crystal & case & theory & remark & result \\
\hline
O interstitial in amorphous In-Ga-Zn-O (In:Ga:Zn = 4:2:3) & at a site where it rests at charge 0 as a peroxide ion, with O bonded to Ga at 1.89 Å, Zn at 2.09 Å, and O bonded to Ga at 2.05 Å, Zn at 2.25 Å, In at 2.40 Å, Fermi level at the conduction band minimum, against ½O2 & hybrid DFT (HSE06) & a learned potential made the glass; not checked against measurements, and a related check on crystals missed; one site in one model & formation energy at charge 0 0.84 eV; formation energy at charge -2 -0.25 eV \\
interstitial H near the interface of orthorhombic Hf0.5Zr0.5O2(100) on amorphous SiO2 & 4.1 Å into the orthorhombic Hf0.5Zr0.5O2 from interface 2, bonded to 1 O at charge +1, bonded to 1 Hf + 2 Zr at charge -1, Fermi level at the VBM of orthorhombic Hf0.5Zr0.5O2, against H2 molecules & HISS & one site in one model; its depth differs with its charge; not checked against measurements & formation energy of the defect with charge q = +1 -3.91 eV \\
SiOC(CF$_{3}$)(CHC(CF$_{3}$)(O)) adsorbed on the Ru(0001) surface & - & optB88-vdW//rev-vdW-DF2 & the same calculation in rev-vdW-DF2 missed its lab check & formation energy with respect to gaseous H$_{2}$O, CH$_{4}$, SiH$_{4}$, HF and H$_{2}$ 6.24 eV \\
star-C4 adsorbed on Si-terminated NbSi2(10-12) & star-C4: three bare carbon atoms around a fourth & r2SCAN+rVV10//rev-vdW-DF2 & the same calculation in rev-vdW-DF2 missed its lab check & formation energy relative to CH$_{4}$(g) and H$_{2}$(g) 6.57 eV \\
atomic Si adsorbed on Si-terminated Mo5Si3(110) & - & RPBE//rev-vdW-DF2 & the same calculation in rev-vdW-DF2 missed its lab check & formation energy relative to SiH$_{4}$(g) and H$_{2}$(g) 0.18 eV \\
STHs (O-O peroxide defect, q = +2) in a-In-Ga-O (In/Ga = 3/1) & on atoms within a few Å of an O site at the top of the valence band, originally bonded to Ga at 2.03 Å, In at 2.08 Å, In at 2.08 Å, Fermi level at the conduction band minimum, against the perfect film & DFT (r2SCAN) & a learned potential made the glass; not checked against measurements, and a related check on crystals missed; one site in one model & formation energy at charge +2 2.18 eV \\
SiHF$_{2}$* on Si-terminated IrSi(011) (setting with b < a < c) & - & RPBE//rev-vdW-DF2 & the same calculation in rev-vdW-DF2 missed its lab check & formation energy E$_{f}$ with respect to gaseous HF, SiH$_{4}$ and H$_{2}$ -3.19 eV \\
CHOH(ads) on Cl-precovered Rh(111) with an Cl areal density of 6.0 × 10^14 cm⁻² & 1.01 nm² cell & rev-vdW-DF2 & this method missed its lab check on clean surfaces & formation energy E$_{f}$ with respect to gaseous CH$_{4}$, H$_{2}$O and H$_{2}$ 1.31 eV; ΔE$_{ads}$ relative to the clean surface (positive = weaker adsorption) 0.11 eV \\
interstitial H2O (molecular or as 2 OH) in a-In-Ga-Zn-O with In:Ga:Zn = 1:3:6 & at a site beside a void where it rests at charge 0 as two hydroxyls, with O bonded to Zn at 1.95 Å, Zn at 1.99 Å, Ga at 2.29 Å, and O bonded to Zn at 1.95 Å, Zn at 2.02 Å, Fermi level at the conduction band minimum, against water vapour & DD-PBE0 & a learned potential made the glass; not checked against measurements, and a related check on crystals missed; without dispersion; one site in one model & formation energy at charge 0 -0.59 eV \\
SiCl$_{2}$F on the Co/Si-terminated (100) surface of CoSi & - & RPBE//rev-vdW-DF2 & the same calculation in rev-vdW-DF2 missed its lab check & E$_{form}$ using HF, SiH$_{4}$, HCl and H$_{2}$ gases as references -3.10 eV \\
interstitial N$_{2}$ in an amorphous In–Ga–Zn oxide with atomic ratio In:Ga:Zn = 1:3:2 & at a site beside a void where it rests at charge 0 as an N2 molecule, with N bonded to no metal, and N bonded to no metal, Fermi level at the conduction band minimum, against N2 gas & DFT (r2SCAN) & a learned potential made the glass; not checked against measurements; without dispersion; one site in one model & formation energy at charge 0 0.87 eV \\
water interstitial (H2O or 2 OH) in a-InGaZnO$_{4}$ (low density, 4.75 g cm⁻³) & at a site beside a void where it rests at charge 0 as two hydroxyls, with O bonded to In at 2.08 Å, In at 2.10 Å, and O bonded to In at 2.03 Å, Fermi level at the conduction band minimum, against water vapour & HSE06 (relaxed in HSE06) & a learned potential made the glass; not checked against measurements, and a related check on crystals missed; without dispersion; one site in one model & formation energy at charge 0 -1.65 eV \\
nitrogen substituting for oxygen in amorphous indium zinc oxide with In:Zn = 1:2 & at an O site originally bonded to In at 2.11 Å, In at 2.13 Å, In at 2.26 Å, In at 2.32 Å, Fermi level at the conduction band minimum, against ½N2 and ½O2 & DFT (r2SCAN) & a learned potential made the glass; not checked against measurements, and a related check on crystals missed; one site in one model & formation energy at charge -1 4.06 eV \\
CH$_{3}$CC* on Si-terminated NiSi$_{2}$(111) & - & optB88-vdW//rev-vdW-DF2 & the same calculation in rev-vdW-DF2 missed its lab check & formation energy relative to CH$_{4}$(g) and H$_{2}$(g) 4.00 eV \\
Al[CH$_{3}$CH(CH$_{2}$)CH$_{3}$]3Cl adsorbate on the Al-terminated Al$_{3}$Ti(110) slab & - & RPBE//rev-vdW-DF2 & the same calculation in rev-vdW-DF2 missed its lab check & formation energy referenced to solid Al and gas-phase CH$_{4}$, HCl and H$_{2}$ 8.80 eV \\
fluorine substituting for oxygen in amorphous gallium zinc oxide with Ga:Zn = 5:1 & at an O site originally bonded to Ga at 1.83 Å, Ga at 1.84 Å, Ga at 1.92 Å, Fermi level at the conduction band minimum, against ½F2 and ½O2 & HSE06 (relaxed in HSE06) & a learned potential made the glass; not checked against measurements; one site in one model & formation energy at charge +1 1.04 eV \\
CH2CHO adsorbed on Ir(111) & - & r2SCAN+rVV10//rev-vdW-DF2 & the same calculation in rev-vdW-DF2 missed its lab check & formation energy E$_{f}$ with respect to gaseous CH$_{4}$, H$_{2}$O and H$_{2}$ 1.94 eV \\
Si$_{4}$O$_{5}$N$_{2}$/Si(001) interface with a nearby oxygen vacancy & 1.3 Å into the amorphous Si4O5N2 from interface 2, at a site bonded to 2 Si, Fermi level at the VBM of Si, against O2 molecules & HISS & one site in one model; not checked against measurements & formation energy of the defect with charge q = +2 6.72 eV; formation energy of the defect with charge q = +1 6.84 eV; formation energy of the defect with charge q = 0 5.27 eV \\
an O vacancy near the interface of amorphous HfO2 on amorphous InGaZn4O7 & 0.6 Å into the amorphous InGaZn4O7 from interface 1, at a site bonded to 1 Ga + 1 Hf + 1 Zn, Fermi level at the VBM of amorphous InGaZn4O7, against O2 molecules & HISS & one site in one model; a nearby site is lower; a lower state of another sort isn't counted; includes a wider rearrangement of the stack; not converged with the cell's size; a lower structure may be missing; not checked against measurements & formation energy of the defect with charge q = +2 -2.30 eV \\
N on O's site in amorphous In-Ga-Zn oxide (In:Ga:Zn = 1:2:1) & mean over sites, Fermi level at the conduction band minimum, against ½N2 and ½O2 & hybrid DFT (HSE06) & a learned potential made the glass; not checked against measurements, and a related check on crystals missed; a single hole may be bound too weakly & formation energy at charge 0 4.60 eV \\
SiHN(CH$_{3}$)$_{2}$ on the Si-terminated C49-TiSi$_{2}$(021) surface (a < c < b) & - & r2SCAN+rVV10//rev-vdW-DF2 & the same calculation in rev-vdW-DF2 missed its lab check & E$_{form}$ using CH$_{4}$, NH$_{3}$, SiH$_{4}$ and H$_{2}$ gases as references 0.61 eV \\
F_i defect in amorphous In-Zn oxide, cation ratio In:Zn = 1:1 & at a site where it rests at charge -1 as a fluoride ion, with F bonded to In at 2.02 Å, Zn at 2.05 Å, Fermi level at the conduction band minimum, against ½F2 & DD-PBE0 & a learned potential made the glass; not checked against measurements; one site in one model & formation energy at charge -1 -2.59 eV \\
CH$_{3}$O on the Al/Co-terminated (110) surface of CoAl & - & RPBE//rev-vdW-DF2 & the same calculation in rev-vdW-DF2 missed its lab check & formation energy E$_{f}$ with respect to gaseous CH$_{4}$, H$_{2}$O and H$_{2}$ 0.90 eV \\
chlorine-on-oxygen substitutional defect in amorphous indium-gallium-zinc oxide (In:Ga:Zn molar ratio of 1:1:4) & at an O site originally bonded to Zn at 1.94 Å, Zn at 1.99 Å, Zn at 2.01 Å, Zn at 2.02 Å, Fermi level at the conduction band minimum, against ½Cl2 and ½O2 & HSE06 (relaxed in HSE06) & a learned potential made the glass; not checked against measurements; one site in one model; may include the glass's own relaxation & formation energy at charge +1 0.83 eV; formation energy at charge -1 2.49 eV \\
NCH2CH2N adsorbed on Al/Ni-terminated NiAl(110) & - & optB88-vdW//rev-vdW-DF2 & the same calculation in rev-vdW-DF2 missed its lab check & formation energy E$_{f}$ with respect to gaseous NH$_{3}$, CH$_{4}$ and H$_{2}$ 1.63 eV \\
SiH$_{2}$CH$_{3}$ on the Co/Si-terminated (110) surface of CoSi$_{2}$ & - & rev-vdW-DF2 & this method missed its lab check & formation energy E$_{f}$ with respect to gaseous CH$_{4}$, SiH$_{4}$ and H$_{2}$ -0.89 eV \\
F on O's site in amorphous In-Ga-Zn oxide (In:Ga:Zn = 2:3:1) & at an O site originally bonded to Ga at 1.88 Å, Ga at 2.02 Å, Zn at 2.12 Å, In at 2.22 Å, Fermi level at the conduction band minimum, against ½F2 and ½O2 & HISS & a learned potential made the glass; not checked against measurements; one site in one model & formation energy at charge +1 -0.21 eV; formation energy at charge -1 0.98 eV \\
SiBrI2 adsorbed on Si-terminated tetragonal MoSi2(112) & - & r2SCAN+rVV10//rev-vdW-DF2 & the same calculation in rev-vdW-DF2 missed its lab check & E$_{form}$ using HBr, SiH$_{4}$, HI and H$_{2}$ gases as references -3.72 eV \\
an O vacancy near the interface of amorphous Al2O3 on amorphous InGa3Zn2O8 & 2.4 Å into the amorphous InGa3Zn2O8 from interface 1, at a site bonded to 2 Ga + 2 Zn, Fermi level at the VBM of amorphous InGa3Zn2O8, against O2 molecules & hybrid DFT (HSE06) & one site in one model; includes a wider rearrangement of the stack; not converged with the cell's size; a lower structure may be missing; not checked against measurements & formation energy of the defect with charge q = +2 -1.54 eV \\
one added water molecule (whole or as two hydroxyls) in amorphous In-Ga oxide (In:Ga = 1:1) & mean over sites beside voids, Fermi level at the conduction band minimum, against water vapour & hybrid DFT (HSE06) & a learned potential made the glass; not checked against measurements, and a related check on crystals missed; without dispersion & formation energy (charge 0, as two hydroxyls) -0.70 eV; formation energy (charge 0, as a whole molecule) -0.35 eV \\
Ru(acac)2 adsorbed on Al-terminated RuAl(100) & acac: acetylacetonate & optB88-vdW//rev-vdW-DF2 & the same calculation in rev-vdW-DF2 missed its lab check & formation energy referenced to solid Ru and gas-phase CH$_{4}$, H$_{2}$O and H$_{2}$ 5.71 eV \\
missing O atom near the interface of amorphous Al$_{2}$O$_{3}$ with amorphous SiO$_{2}$ & 3.7 Å into the amorphous Al2O3 from interface 1, at a site bonded to 3 Al, Fermi level at the VBM of amorphous Al2O3, against O2 molecules & HISS & one site in one model; not checked against measurements & formation energy of the defect with charge q = +1 3.45 eV; formation energy of the defect with charge q = 0 6.70 eV \\